Simulation summary

| Crystal | Symmetry | Functional | Bader partial charge averaged over Y sites [e] | Bader partial charge averaged over Co sites [e] | Bader partial charge averaged over Ir sites [e] |
|---|---|---|---|---|---|
| rhombohedral Y2CoIr3 | R-3m | r²SCAN | 1.68 | 0.06 | -1.14 |